Computed values

HSE06-D3(BJ)//r2SCAN+rVV10 run on trimethylsilylated amorphous SiO₂ (2.1 OSi(CH3)3 nm⁻², 2.1 OH nm⁻²), etch step (*O)3Si(OH) + HF(g) + HF(g) → (*O)3SiF + HF(g) + H2O(g) (HF replacing OH, with a second HF as the proton's relay), reacting Si initially has O nearest neighbors at 1.60, 1.61, 1.62 and 1.65 Å and loses its bond to the one at 1.62 Å, 1.45 nm² cell (remark: r2SCAN+rVV10 missed its lab check on barriers; one patch of a glass that a learned potential made; one site of one small amorphous model) finished: activation barrier (from the adsorbed state) = 1.03 eV, transition-state energy (relative to the separated reactants) = 0.02 eV, reverse barrier (from the adsorbed products) = 0.93 eV, overall barrier (largest rise from any state to a later one, desorption included) = 1.03 eV
HSE06-D3(BJ)//r2SCAN+rVV10 with a ωB97M-V cluster correction run on Ge(111) surface with every top-layer Ge atom singly H-terminated, reaction Ge-H* + Si2Cl6 → Ge-Si(SiCl3)Cl2* + HCl (ligand exchange on a hydrogen-ended surface; SiCl3 = trichlorosilyl), 1.25 nm² simulation cell (remark: not checked against measurements) finished: activation barrier (from the adsorbed state) = 2.39 eV, transition-state energy (relative to the separated reactants) = 1.86 eV, reverse barrier (from the adsorbed products) = 1.90 eV, overall barrier (largest rise from any state to a later one, desorption included) = 2.39 eV
r2SCAN+rVV10 run on (0001) surface of β-Si₃N₄ covered with NH₂ (6.0 nm⁻²) and NH (6.0 nm⁻²), reaction N-H* + In(NMe2)3 → N-In(NMe2)2* + HNMe2 (first ligand exchange), computational cell spanning 1.50 nm^2 (remark: this method missed its lab check on barriers) finished: activation barrier (from the adsorbed state) = 0.50 eV, transition-state energy (relative to the separated reactants) = -0.97 eV, reverse barrier (from the adsorbed products) = 0.83 eV, overall barrier (largest rise from any state to a later one, desorption included) = 0.57 eV
r2SCAN+rVV10 run on F-terminated Si(100)-(2×1), one F per dimer atom, etch step F(g) → F (on its neighbour Si), with none of the surface's bonds parted (the first reaction of F• near the C-Si back bond of (*Si)2(*SiF)CF; C in place of the reacting Si atom), in-plane supercell area: 1.18 nm2 (remark: this method missed its lab check on barriers; another bond may react more easily; no saddle was found; semilocal DFT tends to lower or remove radicals' barriers) finished: activation barrier (from the start of the path) = 0.00 eV